Simulation summary

- Os2 Si3 [Pbcn]: DFT-HSE06 calculated smallest direct band-gap energy Eg,dir 1.43 eV, calculated band gap with SOC 1.34 eV [observed: band gap = 2.3 eV (orthorhombic)]
- Ag6 Cu1 F12 [R-3]: DFT-r2SCAN V/N 14.2 Å³ per atom
- Ag1 Cu1 Zn2(110) slab [Fm-3m]: DFT-r2SCAN E_vac − EF 4.72 eV
- Pb1 Sc4 Te3 [I4/mmm]: DFT-r2SCAN V/N 25.8 Å³ per atom